DFT results

* α-germanium, substitutional Ag atom (AgGe), at the measured lattice, charge +1: r2SCAN meta-GGA (remark: the ground state's spin is unsure) Bader charge of Ge (one atom 2.4 Å from the defect's centre) -0.01 e, Bader charge of Ge (mean over 3 atoms 2.5 Å from the defect's centre) 0.07 e, Bader charge of Ge (mean over 9 atoms 4.0 Å from the defect's centre) 0.01 e, Bader charge of Ge (mean over 2 atoms 4.1 Å from the defect's centre) 0.00 e, Bader charge of Ge (one atom 4.7 Å from the defect's centre) 0.00 e
* zinc-blende SiGe (space group No. 216), substitutional Au impurity at the Si site (AuSi), an ordered alloy, charge -1, atom: Ge with 3 Si at 2.35 to 2.39 Å and 1 Au at 2.44 Å, 2.4 Å from the defect: r2SCAN meta-GGA (remark: the ground state's spin is unsure) Bader charge of Ge (ground state) -0.14 e, change in the Bader charge of Ge (from the perfect crystal) 0.21 e